First-principles data

Ca2Sr2SiGe (P-4m2) was studied in PET-MAD-S 1.6 (machine-learned potential), where its VRH shear modulus G equals 22.08 GPa, its aggregate Young's modulus Y (VRH) equals 54.55 GPa, its elastic stiffness c11 equals 61.76 GPa, its elastic stiffness c12 equals 29.91 GPa, its elastic stiffness c13 equals 11.08 GPa and its elastic stiffness c33 equals 81.38 GPa.

Rh8Au (I4/mmm) was studied in GFN1-xTB (tight binding), where its VRH shear modulus G equals 56.66 GPa, its aggregate Young's modulus Y (VRH) equals 154.0 GPa, its elastic stiffness c11 equals 255.0 GPa, its elastic stiffness c12 equals 146.9 GPa, its elastic stiffness c13 equals 141.3 GPa and its elastic stiffness c33 equals 267.4 GPa.

Within PET-OMAD-S (machine-learned potential), PbCd3SeTe3 (R3m) is found to have a VRH shear modulus G of 4.66 GPa, an aggregate Young's modulus Y (VRH) of 13.45 GPa, an elastic stiffness c11 of 48.48 GPa, an elastic stiffness c12 of 34.20 GPa, an elastic stiffness c13 of 31.21 GPa and an elastic stiffness c33 of 55.05 GPa.

Mn3Fe2Ni2 (Imm2) was studied in MACE-MPA-0 (machine-learned potential), where its VRH shear modulus G equals 74.77 GPa, its aggregate Young's modulus Y (VRH) equals 182.7 GPa, its ν_VRH equals 0.222, its longitudinal wave velocity of the polycrystalline aggregate equals 5.048 km/s, its aggregate shear-wave velocity V_S equals 3.017 km/s and its Debye temperature (elastic) equals 442.0 K.